Calculated properties

r2SCAN meta-GGA gives SrPd4In6 in I-42m an imaginary dielectric function ε2 (interband only) at 0.5 eV of 52, an imaginary dielectric function ε2 (interband only) at 0.75 eV of 29, an imaginary dielectric function ε2 (interband only) at 1 eV of 19, an imaginary dielectric function ε2 (interband only) at 1.25 eV of 32, an imaginary dielectric function ε2 (interband only) at 1.5 eV of 28 and an imaginary dielectric function ε2 (interband only) at 2 eV of 23. r2SCAN+U predicts that triclinic MnFe3Cr2(PO4)6 in P1, #1 has a 24 component of the elastic stiffness tensor in Voigt notation of -10.7 GPa, a 25 component of the elastic stiffness tensor in Voigt notation of -1.4 GPa, a 26 component of the elastic stiffness tensor in Voigt notation of -26.2 GPa, a 34 component of the elastic stiffness tensor in Voigt notation of -10.8 GPa, a 35 component of the elastic stiffness tensor in Voigt notation of -9.3 GPa and a 36 component of the elastic stiffness tensor in Voigt notation of -17.8 GPa. r2SCAN meta-GGA gives ZnCO3 in Pnma a 11 component of the elastic stiffness tensor in Voigt notation of 159 GPa, a 12 component of the elastic stiffness tensor in Voigt notation of 88.5 GPa, a 13 component of the elastic stiffness tensor in Voigt notation of 101 GPa, a 22 component of the elastic stiffness tensor in Voigt notation of 212 GPa, a 23 component of the elastic stiffness tensor in Voigt notation of 112 GPa and a 33 component of the elastic stiffness tensor in Voigt notation of 199 GPa. r2SCAN meta-GGA predicts that orthorhombic Sc2HfZn2 in Cmcm, #63 has an electric field gradient Vzz at Hf of 9.49 ×10²¹ V/m², a quadrupole asymmetry parameter for hafnium of 0.10, a size of the Hf NMR quadrupolar coupling CQ of 774 MHz and a highest Hf NQR frequency of 166 MHz. r2SCAN meta-GGA predicts that rhombohedral LaZr2Fe9 in R-3m, #166 has a formation enthalpy of 0.0 eV/atom. HSE06 hybrid DFT predicts that BaLuCo4O7 in Cc has a highest Co on-site moment magnitude within atom-centered spheres of 2.85 μ_B and a highest O on-site moment magnitude within atom-centered spheres of 0.23 μ_B. r2SCAN meta-GGA predicts that Sr3Ga2Ge4 in C2/m has a volume of 25 Å³/atom. r2SCAN meta-GGA gives orthorhombic Ca2RhO3 in Immm, #71 a volume magnetization μ0M of 0.15 T and a spin polarization of the density of states at the Fermi level of -73 %. r2SCAN+rVV10 gives triclinic K2LiNp3S8 in P1, #1 a number of electrons in occupied 3p states per K atom of 6.0, a potassium 3p band centre (filled states only, valence band top at zero) of -13.31 eV, a number of electrons in occupied 6d states per Np atom of 2.4, a number of electrons in occupied 5f states per Np atom of 3.9, a neptunium 5f band centre (filled states only, valence band top at zero) of -0.88 eV and a number of electrons in occupied 3p states per S atom of 4.6. r2SCAN meta-GGA predicts that orthorhombic ScZrAl2 in Pmmm, #47 has a minimum Zr–Al interatomic distance of 2.99 Å and a minimum Sc–Al interatomic distance of 3.00 Å. r2SCAN meta-GGA predicts that cubic CaMg13 in Fm-3c, #226 has an intensity reflection coefficient at 450 nm of 86 %, an intensity reflection coefficient at 550 nm of 85 %, an intensity reflection coefficient at 633 nm of 85 % and an intensity reflection coefficient at 650 nm of 85 %. r2SCAN meta-GGA gives orthorhombic Sr3PdAu2 in Cmmm, #65 an intensity reflection coefficient at 450 nm of 43 %, an intensity reflection coefficient at 550 nm of 50 %, an intensity reflection coefficient at 633 nm of 53 % and an intensity reflection coefficient at 650 nm of 53 %. r2SCAN meta-GGA predicts that tetragonal La2Rh3AuSb4 in P-4m2, #115 has a number of electrons in occupied 5d states per La atom of 2.2, an occupied La 5d band centre relative to EF of -2.50 eV, a number of electrons in occupied 4f states per La atom of 0.2, an occupied La 4f band centre relative to EF of -1.65 eV, a number of electrons in occupied 4d states per Rh atom of 8.5 and an occupied Rh 4d band centre relative to EF of -2.58 eV. r2SCAN+rVV10 predicts that Zn3InSb3 in R-3 has an occupied Sb 5s band centre relative to EF of -9.25 eV, a number of electrons in occupied 5p states per Sb atom of 4.1 and an occupied Sb 5p band centre relative to EF of -2.68 eV. r2SCAN meta-GGA gives tetragonal YTaIr2Al in I-4m2, #119 a number of electrons in occupied 4d states per Y atom of 1.9, an occupied Y 4d band centre relative to EF of -2.68 eV, a number of electrons in occupied 5d states per Ta atom of 3.9, an occupied Ta 5d band centre relative to EF of -3.01 eV, a number of electrons in occupied 5d states per Ir atom of 8.0 and an occupied Ir 5d band centre relative to EF of -3.37 eV. r2SCAN meta-GGA gives K10PbHf3Mo12O48 in R-3 a ⟨V_Bader⟩(K) of 20.9 Å³, a ⟨V_Bader⟩(Pb) of 21.2 Å³, a ⟨V_Bader⟩(Hf) of 9.9 Å³, a ⟨V_Bader⟩(Mo) of 11.0 Å³ and a ⟨V_Bader⟩(O) of 17.7 Å³. r2SCAN+rVV10 predicts that monoclinic Zn2P2S6 in C2/m, #12 has a minimum P–S interatomic distance of 2.03 Å and a minimum Zn–S interatomic distance of 2.55 Å. r2SCAN+U gives tetragonal BiCoO3 in P4mm, #99 a net magnetization of 0.0 μB/atom. r2SCAN meta-GGA gives monoclinic CsTa(AsO4)2 in C2/m, #12 an energy above the convex hull of 0.0 meV/atom, an atomization energy per atom of 5.11 eV/atom, a density of 4.56 g/cm3 and a formation energy per atom including spin-orbit coupling of -2.011 eV/atom. r2SCAN+rVV10 predicts that triclinic C15H26Br2N2Zn in P1, #1 has a 11 component of the elastic stiffness tensor in Voigt notation of 20.7 GPa, a 12 component of the elastic stiffness tensor in Voigt notation of 9.4 GPa, a 13 component of the elastic stiffness tensor in Voigt notation of 8.0 GPa, a 22 component of the elastic stiffness tensor in Voigt notation of 19.5 GPa, a 23 component of the elastic stiffness tensor in Voigt notation of 6.0 GPa and a 33 component of the elastic stiffness tensor in Voigt notation of 25.0 GPa. r2SCAN meta-GGA predicts that hexagonal Hf3CoCu2Al3 in P-62m, #189 (remark: metallic, and in good metals electrons carry most of the heat) has a B/G of 1.86, a longitudinal wave speed cL of 5.20 km/s, a S-wave velocity VS of 2.91 km/s, an average elastic wave velocity vm of 3.24 km/s, a Debye temperature (ΘD) of 385 K and a theoretical minimum κL of 0.98 W m⁻¹ K⁻¹. r2SCAN meta-GGA gives tetragonal La2RuPt3Ge4 in P-4m2, #115 an imaginary dielectric function ε2 (interband only) at 0.5 eV of 30, an imaginary dielectric function ε2 (interband only) at 0.75 eV of 39, an imaginary dielectric function ε2 (interband only) at 1 eV of 35, an imaginary dielectric function ε2 (interband only) at 1.25 eV of 27, an imaginary dielectric function ε2 (interband only) at 1.5 eV of 22 and an imaginary dielectric function ε2 (interband only) at 2 eV of 17. r2SCAN+rVV10 predicts that Y3SnSe2 in Immm has an electric field gradient Vzz at Sn of 1.79 ×10²¹ V/m², a quadrupole asymmetry parameter for tin of 0.36, an electric field gradient Vzz at Se of 1.34 ×10²¹ V/m² and a quadrupole asymmetry parameter for selenium of 0.82. HSE06 hybrid DFT gives trigonal AcVAsO6 in P312, #149 a calculated smallest valence-to-conduction band separation at the same k-point of 3.14 eV and a calculated Eg^SOC of 3.07 eV.